DFT results

We ran DFT-PBE on GaAl₂P₂As (Cm) (+3% biaxial strain in the (001) plane, other dimensions held) and found that its mean nearest-neighbor separation is 2.440 Å, its shortest Ga–neighbor distance in the first coordination shell is 2.419 Å and its distance from Ga to its farthest first-shell neighbor is 2.518 Å. We ran DFT-PBE on Pb₂SnTiO₆ (Pmm2) (+4.5% shear strain between [100] and [010]) and found that its mean nearest-neighbor separation is 2.043 Å, its shortest Sn–neighbor distance in the first coordination shell is 1.965 Å and its distance from Sn to its farthest first-shell neighbor is 2.078 Å. We ran DFT-PBEsol on GeS (Fm-3m) (on the lattice of GeSe) and found that its mean nearest-neighbor separation is 2.777 Å and its mean distance between the sulfur site and the 6 closest atoms is 2.777 Å. When Mg₂Pd₃O₈ (P6₃mc) (+1.12% shear strain between [1-100] and [0001]) is calculated with DFT-PBEsol, the mean nearest-neighbor separation is 1.980 Å, the shortest Pd–neighbor distance in the first coordination shell is 1.976 Å and the distance from Pd to its farthest first-shell neighbor is 2.030 Å. We ran DFT-r2SCAN on TiGeSi2O8 (Immm) (+2% biaxial strain in the (100) plane, other dimensions held) and found that its mean nearest-neighbor separation is 1.833 Å, its shortest O–neighbor distance in the first coordination shell is 1.798 Å and its distance from O to its farthest first-shell neighbor is 2.009 Å. We ran DFT-PBEsol on Ba2ZrPbO6 (P4/mmm) (on the lattice of Ba2TiPbO6) and found that its mean nearest-neighbor separation is 2.228 Å and its mean distance between the zirconium site and the 6 closest atoms is 2.057 Å. We ran DFT-PBE on MgCu₂Se₂ (P4̄m2) (+1% uniaxial strain along [100], other dimensions held) and found that its mean nearest-neighbor separation is 2.551 Å, its shortest Se–neighbor distance in the first coordination shell is 2.522 Å and its distance from Se to its farthest first-shell neighbor is 2.618 Å. We ran DFT-PBEsol on AlGe₂TaO₆ (Fm3̄m) (on the lattice of ScGe2TaO6) and found that its mean nearest-neighbor separation is 2.143 Å and its mean distance between the aluminum site and the 6 closest atoms is 1.968 Å. We ran DFT-PBE on S phase (MgCuAl₂) (+0.75% shear strain between [100] and [010]) and found that its mean nearest-neighbor separation is 2.547 Å, its shortest Al–neighbor distance in the first coordination shell is 2.513 Å and its distance from Al to its farthest first-shell neighbor is 3.137 Å. When WVS₄ (P6̄m2) (on the lattice of WMoS4) is calculated with PBE+D3(BJ), the mean nearest-neighbor separation is 2.377 Å and the mean distance between the vanadium site and the 6 closest atoms is 2.347 Å. We ran DFT-PBE on a two-dimensional structure of Sn₄S₅Te₂Se (+1% biaxial strain in its plane) and found that its mean nearest-neighbor separation is 2.677 Å, its separation of the outermost nuclei along the surface normal is 3.542 Å, its shortest S–neighbor distance in the first coordination shell is 2.594 Å and its distance from S to its farthest first-shell neighbor is 2.666 Å. When a two-dimensional structure of Mn₂VSbSe₅ is calculated with DFT-PBEsol, the mean nearest-neighbor separation is 2.620 Å, the separation of the outermost nuclei along the surface normal is 12.49 Å, the a-axis length is 3.770 Å and the average distance from the Se site to the atoms in its nearest-neighbour shell is 2.686 Å.